At the r²SCAN level, barium strontium oxide (BaSr₃O₄) (Pm-3m, cubic) (+2% biaxial (001) strain at constant perpendicular cell length) (remark: without LO-TO splitting) shows an ω_max(Γ) of 303 1/cm. According to SevenNet-0 (machine-learned potential), HgAlSI (P3m1) (remark: doubtful: it relaxed to a cell whose proportions differ from the given one's by over 8%; without LO-TO splitting) has an ω_max(Γ) of 436 1/cm. At the PET-OMAD-S (machine-learned potential) level, MgZn₃Se₃Te (P3m1, trigonal) (-1% isotropic strain within the (11-20) plane) (remark: without LO-TO splitting) shows an ω_max(Γ) of 304 1/cm. At the HSE06 level, HfNbC2 (P-6m2) (remark: without LO-TO splitting) shows an ω_max(Γ) of 700 1/cm. At the PET-MAD-S 1.6 (machine-learned potential) level, intermetallic TiNbMoCu (F-43m, cubic) (-1% isotropic strain within the (001) plane) (remark: without LO-TO splitting) shows an ω_max(Γ) of 239 1/cm. According to PBEsol, silver aluminum telluride (AgAlTe₂) (I-42d, tetragonal) (+0.8% isotropic strain within the (110) plane) (remark: without LO-TO splitting) has an ω_max(Γ) of 309 1/cm. According to PBEsol, CsVOBrCl₃ (P1, triclinic) (+2% isotropic strain within the (100) plane) (remark: without LO-TO splitting) has an ω_max(Γ) of 1044 1/cm. At the r²SCAN level, SnSiO₄ (Cmmm, orthorhombic) (remark: without LO-TO splitting) shows an ω_max(Γ) of 859 1/cm. According to HSE06, Ba2IrO4 (I4/mmm) (+3.6% shear strain between [100] and [001]) (remark: without LO-TO splitting) has an ω_max(Γ) of 585 1/cm. At the PBEsol level, Rb2BiSbO4 (C2) (remark: without LO-TO splitting) shows an ω_max(Γ) of 585 1/cm. According to PBEsol, YScCTe (P-3m1, trigonal) (remark: without LO-TO splitting) has an ω_max(Γ) of 467 1/cm. According to HSE06, indium aluminum phosphide (InAl₂P₃) (Immm, orthorhombic) (remark: without LO-TO splitting) has an ω_max(Γ) of 326 1/cm. At the r²SCAN level, Sc₂Zr₂FeRuCo₂ (I4mm, tetragonal) (+2.4% isotropic strain within the (001) plane) (remark: without LO-TO splitting) shows an ω_max(Γ) of 309 1/cm. At the r²SCAN level, NaRuF6 (R-3) (-1% biaxial strain in the (0001) plane) (remark: without LO-TO splitting) shows an ω_max(Γ) of 659 1/cm. At the PBEsol level, GaAl3N2P2 (P3m1) (remark: without LO-TO splitting) shows an ω_max(Γ) of 687 1/cm. At the PET-OMat-S+D3(BJ) (machine-learned potential) level, gold indium aluminum telluride (Au₂InAlTe₄) (I-4, tetragonal) (remark: without LO-TO splitting) shows an ω_max(Γ) of 293 1/cm. At the r²SCAN level, BaAg2SiSe4 (I222) (remark: without LO-TO splitting) shows an ω_max(Γ) of 411 1/cm. At the MACE-MPA-0 (machine-learned potential) level, Ta4GaC2P (P-6m2) (remark: without LO-TO splitting) shows an ω_max(Γ) of 531 1/cm. According to PBEsol, potassium indium telluride (KInTe₂) (I4/mcm, tetragonal) (remark: without LO-TO splitting) has an ω_max(Γ) of 184 1/cm. At the r²SCAN level, intermetallic In₂AgZn (Pm, monoclinic) (remark: without LO-TO splitting) shows an ω_max(Γ) of 170 1/cm. At the PET-OMat-S (machine-learned potential) level, magnesium mercury sulfide (MgHg₃S₄) (P3m1, trigonal) (remark: without LO-TO splitting) shows an ω_max(Γ) of 331 1/cm. According to PBEsol, Sn₂CN₄ (Aea2, orthorhombic) (remark: without LO-TO splitting) has an ω_max(Γ) of 2157 1/cm. According to PBEsol, ZrSi2 (Cmcm) (-1% biaxial strain in the (001) plane) (remark: without LO-TO splitting) has an ω_max(Γ) of 449 1/cm. According to PET-MAD-S 1.6 (machine-learned potential), KRhSSe (R3m, rhombohedral) (remark: without LO-TO splitting) has an ω_max(Γ) of 288 1/cm. At the PBEsol level, Cd₂SeTe (R-3m, rhombohedral) (remark: without LO-TO splitting) shows an ω_max(Γ) of 148 1/cm. At the PBEsol level, intermetallic MgIr₂Ga (Fm-3m, cubic) (remark: without LO-TO splitting) shows an ω_max(Γ) of 350 1/cm. At the MACE-MPA-0 (machine-learned potential) level, intermetallic Cu₃Ir₄Sn₂ (P-3m1, trigonal) (remark: without LO-TO splitting) shows an ω_max(Γ) of 187 1/cm. According to PBEsol, magnesium vanadium aluminum carbide (MgV₄AlC₂) (P-6m2, hexagonal) (remark: without LO-TO splitting) has an ω_max(Γ) of 724 1/cm. At the r²SCAN level, InBN2 (P-4m2) (+0.75% biaxial strain in the (110) plane) (remark: without LO-TO splitting) shows an ω_max(Γ) of 887 1/cm. At the PET-OMat-S (machine-learned potential) level, Ga₆NP₂As₃ (P3m1, trigonal) (remark: without LO-TO splitting) shows an ω_max(Γ) of 557 1/cm. At the PET-OMAD-S (machine-learned potential) level, Ti3GaAl2 (Cmmm) (remark: without LO-TO splitting) shows an ω_max(Γ) of 324 1/cm. At the PET-MAD-S 1.6 (machine-learned potential) level, K₂TeBr₄I₂ (I4/m, tetragonal) (remark: without LO-TO splitting) shows an ω_max(Γ) of 184 1/cm.